LaY5Sn3N2 [Imm2, No. 44] by HSE06 (remark: doubtful: it includes the strain energy of another functional's geometry) → energy of mixing from La6Sn3N2 and Y6Sn3N2 in the I4/mmm structure 33.64 meV/atom
La2Y4Sn3N2 [I-4m2, No. 119] by HSE06 (remark: doubtful: it includes the strain energy of another functional's geometry) → energy of mixing from La6Sn3N2 and Y6Sn3N2 in the I4/mmm structure 50.30 meV/atom